Q: What does r²SCAN+rVV10 give for the TaC (100)/single-layer Bi2Se3 contact (remark: the sheet didn't stay whole)?
A: The work of separation without relaxation is 0.777 J/m^2, the interfacial spacing is 2.86 angstrom, the contact work function is 3.63 eV and the vacuum-level shift ΔE_vac upon sheet adsorption is 0.896 eV.

Task: estimate the r²SCAN+rVV10 result for monolayer WSSe (S side down) on Pt3Sn(111).
Answer: work of separation without relaxation 0.805 J/m^2, interfacial spacing 2.65 angstrom, contact work function 5.23 eV and vacuum-level shift ΔE_vac upon sheet adsorption -1.05 eV

Task: estimate the r²SCAN+rVV10 result for the Ca2N/single-layer PtTe2 contact.
Answer: work of separation without relaxation 1.39 J/m^2, interfacial spacing 2.80 angstrom, contact work function 3.60 eV and vacuum-level shift ΔE_vac upon sheet adsorption 0.837 eV

Q: What does r²SCAN+rVV10 give for the HfN (100)/single-layer ZrSe2 contact?
A: The work of separation without relaxation is 1.89 J/m^2, the interfacial spacing is 2.72 angstrom, the contact work function is 2.29 eV and the vacuum-level shift ΔE_vac upon sheet adsorption is 2.66 eV.

Q: What does r²SCAN+rVV10 give for monolayer MoTe2 on NiAl(110)?
A: The work of separation without relaxation is 0.714 J/m^2, the interfacial spacing is 2.68 angstrom, the contact work function is 4.89 eV and the vacuum-level shift ΔE_vac upon sheet adsorption is -0.663 eV.

Task: estimate the r²SCAN+rVV10 result for the Cu (111)/single-layer SnSe2 contact.
Answer: work of separation without relaxation 1.81 J/m^2, interfacial spacing 2.06 angstrom, contact work function 4.96 eV and vacuum-level shift ΔE_vac upon sheet adsorption 0.0514 eV

Q: What does r²SCAN+rVV10 give for the Al (111)/single-layer ZrNCl contact?
A: The work of separation without relaxation is 0.283 J/m^2, the interfacial spacing is 3.53 angstrom, the contact work function is 4.17 eV and the vacuum-level shift ΔE_vac upon sheet adsorption is 0.576 eV.

Task: estimate the r²SCAN+rVV10 result for the NbS2/single-layer ZrNCl contact.
Answer: work of separation without relaxation 0.242 J/m^2, interfacial spacing 3.29 angstrom, contact work function 6.28 eV and vacuum-level shift ΔE_vac upon sheet adsorption -0.134 eV

Q: What does r²SCAN+rVV10 give for the TiS2/single-layer BiOCl contact?
A: The work of separation without relaxation is 0.220 J/m^2, the interfacial spacing is 3.23 angstrom, the contact work function is 5.97 eV and the vacuum-level shift ΔE_vac upon sheet adsorption is -0.0686 eV.

Task: estimate the r²SCAN+rVV10 result for the RuO2 (110)/single-layer GaSe contact.
Answer: work of separation without relaxation 0.357 J/m^2, interfacial spacing 2.34 angstrom, contact work function 5.46 eV and vacuum-level shift ΔE_vac upon sheet adsorption -0.0796 eV

Q: What does r²SCAN+rVV10 give for the TiN (100)/single-layer phosphorene contact?
A: The work of separation without relaxation is 0.971 J/m^2, the interfacial spacing is 2.89 angstrom, the contact work function is 2.85 eV and the vacuum-level shift ΔE_vac upon sheet adsorption is 1.40 eV.

Task: estimate the r²SCAN+rVV10 result for the Mo (111)/single-layer SnS contact (remark: the sheet didn't stay whole).
Answer: work of separation without relaxation 3.60 J/m^2, interfacial spacing 1.44 angstrom, contact work function 4.09 eV and vacuum-level shift ΔE_vac upon sheet adsorption -0.199 eV

Task: estimate the r²SCAN+rVV10 result for the Tl (0001)/single-layer arsenene contact.
Answer: work of separation without relaxation 0.487 J/m^2, interfacial spacing 2.89 angstrom, contact work function 3.67 eV and vacuum-level shift ΔE_vac upon sheet adsorption 0.486 eV

Q: What does r²SCAN+rVV10 give for the NbS2/single-layer GeS contact?
A: The work of separation without relaxation is 0.374 J/m^2, the interfacial spacing is 2.99 angstrom, the contact work function is 6.26 eV and the vacuum-level shift ΔE_vac upon sheet adsorption is -0.877 eV.

Q: What does r²SCAN+rVV10 give for monolayer PtTe2 on Td-WTe2?
A: The work of separation without relaxation is 0.251 J/m^2, the interfacial spacing is 3.58 angstrom, the contact work function is 4.73 eV and the vacuum-level shift ΔE_vac upon sheet adsorption is 0.0548 eV.

Task: estimate the r²SCAN+rVV10 result for the VSe2/single-layer MoSe2 contact.
Answer: work of separation without relaxation 0.358 J/m^2, interfacial spacing 3.23 angstrom, contact work function 5.22 eV and vacuum-level shift ΔE_vac upon sheet adsorption -0.187 eV